r²SCAN+rVV10 run on bare (111) face of platinum, reaction MoCl5 → MoCl4* + Cl* at a full inhibitor layer of butanal (bound by butanal → C4H7O* + ½ H2; 5.4 per nm²), 1.67 nm² of surface per supercell (remark: the inhibitors move aside, over an unknown barrier; the reference layer relaxed to a lower form) finished: transition-state Bader charge of the reacting Pt atom = 0.09 e, transition-state Bader charge of the reacting Mo atom = 1.84 e, transition-state Bader charge of the reacting Cl atom = -0.57 e